DFT results

Formula & Space group & System & Theory & Formation energy [eV atom⁻¹] \\
\hline
cubic HfMgSr$_3$Si$_3$O$_{12}$ & #206 & - & r2SCAN meta-GGA & -3.3 \\
monoclinic Ga$_3$PbTe$_4$ & #12 & - & r2SCAN+rVV10 & -0.4 \\
hexagonal CuRe$_{35}$ & #187 & spin polarization neglected & r2SCAN meta-GGA & 0.0 \\
WNiPt & Pmmn & - & r2SCAN meta-GGA & -0.2 \\